First-principles data

r2SCAN+rVV10 predicts that an isolated slab with 8 metal-atom layers built from bulk P21/c ZrO$_2$ in the (110) orientation (at +3% biaxial strain, bare) (remark: not checked against measurements; the k-mesh can miss a band edge) has an ionization energy averaged over both surfaces of 6.19 eV, an E$_{vac}$ − E$_{CBM}$ averaged over both faces of 1.97 eV and a calculated energy band gap (counting any surface states) of 4.22 eV.
DFT (r2SCAN) gives Hf on In's site in zinc-blende InP (space group F-43m) (charge +1) an isotropic on-site force constant of Hf of 14.1 eV/Å².
r2SCAN+rVV10 on rescaled rev-vdW-DF2 geometries gives Mg_Si in δ-Ni$_2$Si(100) (Ni termination, depth 3.1 Å) (axes b < a < c) (remark: the same calculation in rev-vdW-DF2 missed its lab check on pure metals) an energy of segregation from the corresponding site 3.5 Å deep to this site (negative if favorable) of 0.14 eV.
r2SCAN+rVV10 gives pseudomorphic Zn on Mo(100) (remark: this method missed its lab check on wetting; the slab's magnetism may be an artefact) an incremental formation energy per atom of layer 1 vs. unstrained bulk metal (negative values indicate wetting) of -1.23 eV, an incremental formation energy per atom of layer 2 vs. unstrained bulk metal of 0.08 eV, an incremental formation energy per atom of layer 3 vs. unstrained bulk metal of 0.12 eV, a formation energy of the first monolayer per unit area, from the bulk metal and the bare substrate of -1.99 J/m^2, a per-atom atomization energy of the first adsorbed monolayer, to free atoms and the bare substrate of 2.91 eV and an energy per film atom to move the first monolayer from on top of the substrate to just below its top layer of 2.03 eV.
scalar-relativistic MP2 predicts that the isolated neutral S–In diatomic system (lowest electronic state found, classical scattering by the repulsive part of the potential, by centre-of-mass energy) (remark: not checked against measurements) has a momentum transfer cross-section σ$_{mt}$ at a collision energy of 100 eV of 3.98 Å², a momentum transfer cross-section σ$_{mt}$ at a collision energy of 300 eV of 2.42 Å² and a momentum transfer cross-section σ$_{mt}$ at a collision energy of 1000 eV of 1.29 Å².
r2SCAN-D4//ωB97X-D3(BJ) gives the gas-phase dissociation TiCpBr2 → TiCpBr + Br (remark: not checked against measurements) a dissociation energy at 0 K of 3.93 eV.
optB88-vdW//rev-vdW-DF2 gives the reaction Al(N(CH3)2)3I* → Al(N(CH3)2)2I* + N(CH3)2* on Al-terminated γ-TiAl(110) (remark: this method puts whole depositions too far uphill) an energy of reaction with all species adsorbed separately of -0.57 eV.
DFT (r2SCAN) gives an O atom (of a hydroxyl; neighbours Zn at 2.05 Å (which has 4 O), Zn at 2.09 Å (5 O), In at 2.28 Å (6 O); H at 0.971 Å; 0.97 Å from the defect) at interstitial H (charge +1; as a hydroxyl; nearest metals Zn at 2.3 Å, Zn at 2.3 Å, Zn at 2.5 Å, In at 2.6 Å and Ga at 2.9 Å) in amorphous InGaZnO4 (remark: not checked against measurements; a learned potential made the glass; without the cell's charged background, about 0.2 eV higher per unit of positive charge; with the core hole its sign may differ) an initial-state O 1s core-level shift (CLS) from the mean O binding energy in the defect-free film of 1.31 eV and an initial-state O 1s core-level shift (CLS) from the same atom's binding energy in the pristine structure of 1.88 eV.
ωB97M-V without VV10//ωB97X-D3(BJ) predicts that gaseous Bi(SiH3)2 (name: bis(silyl)bismuth) (remark: not checked against measurements) has a mean static electronic polarisability of 16.8 Å³.
DFT (r2SCAN) gives an O atom (neighbours Ga at 2.04 Å (which has 6 O), In at 2.12 Å (5 O), In at 2.19 Å (6 O), In at 2.26 Å (7 O)) in amorphous In-Ga-O with In:Ga = 2:1 (defect-free, quenched sample 2) (remark: not checked against measurements; a learned potential made the glass) an initial-state O 1s core-level shift (CLS) from the mean O binding energy in the defect-free film of 0.57 eV.
PBE0-D3(BJ)//ωB97X-D3(BJ) gives the dissociation of gaseous BaH into Ba and H atoms (remark: not checked against measurements) a dissociation energy at 0 K of 2.13 eV.
ωB97X-D3(BJ) predicts that gaseous AlHBr (name: bromohydridoaluminium) has a ZPE of 0.175 eV.
DFT (PBEsol) predicts that a single Cu adatom on Si-substituted Ru(0001) (Si in 1/4 of the top layer) (remark: the added element's arrangement is assumed) has a nearest-neighbor Si distance at the lowest-energy site of 2.26 Å, a height h at the preferred adsorption site, above the top atom of the clean surface of 1.68 Å, a q$_{Bader}$ at the most stable adsorption site of -0.07 e and a magnitude of the Hirshfeld atomic spin population N↑ − N↓ of the adatom at the minimum-energy site of 0.00 Bohr magnetons.
B3LYP-D4/C-PCM predicts that the second saddle point along the path for aqueous-phase Si–N cleavage by OH⁻ in a Si(NH$_2$)$_2$(OH)–NHSiH$_3$ cluster representing silicon nitride (3 further explicit waters, etchant at 1 mol/L, associative path; at this point: H transfer) has a distance between the central Si and the leaving N of 1.971 Å and an unsigned wavenumber of the imaginary mode of 975 cm⁻¹.
r2SCAN+rVV10//rev-vdW-DF2 gives the (101) surface of CuAl2 (space group I4/mcm) (outer planes as cut: Al/Cu/Al/Al at depths of 0.0/0.3/0.7/1.9 Å, axes: 6.0 × 6.0 × 4.9 Å) (remark: not checked against measurements; in this method the crystal is unstable against its neighbouring phases) a surface energy of 1.42 J/m^2.
TASK on r2SCAN geometries predicts that F-43m InP with [Ge_P] = 1.2×10²¹ cm⁻³ (6.25% of P sites) (periodic array of neutral dopants, at the undoped r2SCAN+rVV10 lattice, no spin-orbit coupling) (remark: not checked against measurements) has a valence band maximum minus Fermi energy for the pristine crystal with an equal number of holes in the rigid-band picture of 0.286 eV and a N(E$_F$) of the undoped host with rigid bands at the same hole concentration of 6.8e+21 per eV per cm³.
ωB97M(2)//PBE0-D3(BJ) predicts that the gas-phase reaction MoOBr4 → MoOBr3 + Br (remark: not checked against measurements) has a Δ$_r$H(298 K) of 137.2 kJ mol⁻¹.
rev-vdW-DF2//r2SCAN+rVV10 gives the reaction Al* + 3 F* + 2 Hacac(g) → Al vacancy + AlF(acac)2(g) + 2 HF(g) at a top Al atom (originally bonded to 2 O and 2 F) on F-covered amorphous Al$_2$O$_3$ (7.2 F atoms/nm²) (1.11 nm² cell) (remark: r2SCAN+rVV10 missed its lab check on which materials etch; one patch of a glass that a learned potential made; the surface is metastable, as it has a lower form) an overall reaction energy, normalized per atom removed of 1.89 eV.
rev-vdW-DF2 + harmonic transition-state theory gives N migration at Rh(100) (toward the bulk) (1.7 N atoms/nm², from its most stable site on the surface to that up to 2.15 Å deep) a base-10 logarithm of the rate constant in s⁻¹ at 200 °C of -5.5, a base-10 logarithm of the rate constant in s⁻¹ at 300 °C of -2.3 and a base-10 logarithm of the rate constant in s⁻¹ at 400 °C of -0.1.
rev-vdW-DF2 predicts that the bond-breaking step that turns adsorbed COOH into adsorbed CO$_2$ plus hydrogen adatom on Al/Sc-terminated Al$_3$Sc(111) has a transition-state O–H bond length for the bond being broken of 1.38 Å, an absolute value of the transition-state imaginary frequency, frozen slab of 1394 cm⁻¹, a transition-state net Bader charge of the adsorbate of -1.56 e and a ZPE correction to E$_a$,fwd of -0.19 eV.
DFT (PBEsol) gives iron in an interstitial position (Fe$_\text{i}$) in tetragonal rutile SnO$_2$ (charge +3, 5 unpaired electrons) a separation between the iron atom and each of its 2 nearest oxygen atoms of 1.89 Å and a Fe–O distance (3rd to 6th nearest O atoms) of 2.10 Å.
ωB97M-V/SMD//B3LYP-D4 gives the aqueous cleavage of the Si-Ge bond of Si(OH)3-GeH3 (a cluster model of SiGe) by F⁻ (3 further explicit waters, etchant at 1 mol/L, associative path) (remark: this method missed its lab check) an electronic energy ΔE of the prereaction complex referenced to the free reactants of -59.8 kJ mol⁻¹, an electronic energy of TS1 (Si–F bond formation) relative to the isolated reactants of -44.5 kJ mol⁻¹, a relative electronic energy of the first intermediate (adduct, separated reactants = 0) of -52.3 kJ mol⁻¹, a relative electronic energy of TS2 (Si-Ge scission, separated reactants as zero) of -41.3 kJ mol⁻¹, an INT2 electronic energy relative to infinitely separated reactants (bond broken, new substituent on the central atom) of -71.2 kJ mol⁻¹ and a ΔE$_{el}$ of the H-transfer transition state TS3 vs. separated reactants of -48.4 kJ mol⁻¹.
TASK gives MnP-type NiSi (space group Pnma, #62) (remark: not checked against measurements) an areal ballistic conductance for transport normal to the (001) plane of 0.512 ×10¹⁵ S/m², an areal ballistic conductance for transport normal to the (100) plane of 0.633 ×10¹⁵ S/m², an areal ballistic conductance for transport normal to the (010) plane of 0.553 ×10¹⁵ S/m², an areal ballistic conductance for transport normal to the (110) plane of 0.593 ×10¹⁵ S/m², an areal ballistic conductance for transport normal to the (101) plane of 0.618 ×10¹⁵ S/m² and an areal ballistic conductance for transport normal to the (011) plane of 0.556 ×10¹⁵ S/m².
optB88-vdW//rev-vdW-DF2 gives the reaction HCN* → CN* + H* on Sc/Si-terminated ScSi(010) (axes c < a < b) (remark: the same calculation in rev-vdW-DF2 missed its lab check; the program warned about an electronic state) a reaction barrier measured from the adsorbed reactant of 0.59 eV and an E$_a$,app (from the gas-phase reactant) of -1.27 eV.